crystal & symmetry & theory & calculated VBM–CBM gap [eV] \\
\hline
AlBe2Ru2 & P4/mbm, No. 127 & r2SCAN meta-GGA & 0.00 \\
Ag8FeGe3Hg4O16 & C2, No. 5 & r2SCAN meta-GGA & 0.38 \\
Hf24O64PbSi7 & P-42m, No. 111 & HSE06 hybrid DFT & 4.79 \\
Mg2Nb2O8V & C2/c, No. 15 & HSE06 hybrid DFT & 1.82 \\